* NiGe2 in Fm-3m: r2SCAN Poisson's ratio ν_H in the Hill approximation 0.366, polycrystalline longitudinal sound velocity 4.806 km s⁻¹, aggregate shear-wave velocity V_S 2.208 km s⁻¹, Debye temperature from elastic constants 298.6 K
* cubic Ca3MgN in Pm-3m, #221: HSE06 Poisson's ratio ν_H in the Hill approximation 0.211, polycrystalline longitudinal sound velocity 6.460 km s⁻¹, aggregate shear-wave velocity V_S 3.911 km s⁻¹, Debye temperature from elastic constants 439.5 K